Task: estimate the DFT (r2SCAN) result for Bi1 La1 Rb2 S3 Te1 (space group Pm) (remark: doubtful).
Answer: CBM effective mass 0.36 mₑ

Task: estimate the vdW-DF result for Ba1 O5 Si1 Zr1 (space group C2/c).
Answer: CBM effective mass 1.13 mₑ

Task: estimate the rVV10 result for Hf2SnS2Se4 (space group P3m1).
Answer: CBM effective mass 0.49 mₑ

Task: estimate the DFT (r2SCAN) result for C1 F1 Lu1 N2 (space group Cmcm).
Answer: CBM effective mass 0.55 mₑ

Task: estimate the TASK result for Al1 H2 K1 (space group Cmcm).
Answer: CBM effective mass 0.28 mₑ

Q: What does DFT (r2SCAN) give for As6 Ga7 N1 (space group R3)?
A: The CBM effective mass is 0.05 mₑ.

Q: What does rev-vdW-DF2 give for Cl4 Hg1 Pb2 (space group C2/m)?
A: The CBM effective mass is 0.31 mₑ.

Q: What does hybrid DFT (HSE06) give for La1 Rb1 Se1 Te1 (space group R3m)?
A: The CBM effective mass is 0.55 mₑ.